Simulation summary

reaction Ru(hfac)2(CO)2* → Ru(hfac)(CO)2* + hfac* on Ru(0001) precovered with 5.0 O per nm², 1.59 nm² cell, hfac: hexafluoroacetylacetonate by harmonic transition-state theory on rev-vdW-DF2 (remark: this method missed its lab check on clean surfaces' barriers; the barrier may be too high, as the path starts above the reactants' lowest state; DFT didn't follow the whole path; may be too fast, as any rise to the separated fragments isn't counted) => log10 of the forward rate constant in s⁻¹ (200 °C) 2.5, log10 of the forward rate constant in s⁻¹ (300 °C) 4.5, log10 of the forward rate constant in s⁻¹ (400 °C) 5.8
dissociation of adsorbed CH$_{2}$CH(CH$_{2}$)O into adsorbed CH$_{2}$CH(CH)O and H on Ir(100) by harmonic transition-state theory on optB88-vdW//rev-vdW-DF2 (remark: the same calculation in rev-vdW-DF2 missed its lab check on barriers) => log10 of the forward rate constant in s⁻¹ (200 °C) 7.1, log10 of the forward rate constant in s⁻¹ (300 °C) 8.2, log10 of the forward rate constant in s⁻¹ (400 °C) 8.9, log10 of the backward rate constant in s⁻¹ (300 °C, per site at unit coverages) 7.1
formation of Rh(CO)$_{2}$* and CH$_{2}$CHCH$_{2}$* from Rh(CH$_{2}$CHCH$_{2}$)(CO)$_{2}$* on the (211) facet of Rh already carrying 1.9 CH$_{2}$CHCH$_{2}$* per nm², 1.07 nm² cell by harmonic transition-state theory on rev-vdW-DF2 (remark: this method missed its lab check on clean surfaces' barriers; the layer rearranges into a higher form than its reference, and a lower one may exist; may be too fast, as any rise to the separated fragments isn't counted) => log10 of the forward rate constant in s⁻¹ (200 °C) 12.3, log10 of the forward rate constant in s⁻¹ (300 °C) 12.4, log10 of the forward rate constant in s⁻¹ (400 °C) 12.5, log10 of the reaction probability per collision from the gas (300 °C, if the layer doesn't block it) 0.0
H$_{2}$O$_{2}$* → OOH* + H* on EtCp-precovered Mo(110) (2.3 EtCp/nm²), 1.75 nm² cell by harmonic transition-state theory on rev-vdW-DF2 (remark: this method missed its lab check on clean surfaces' barriers; an adsorbed state may be short-lived; only an estimate, as no saddle converged; may be too fast, as any rise to the separated fragments isn't counted) => log10 of the forward rate constant in s⁻¹ (200 °C) 13.0, log10 of the forward rate constant in s⁻¹ (300 °C) 13.1, log10 of the forward rate constant in s⁻¹ (400 °C) 13.1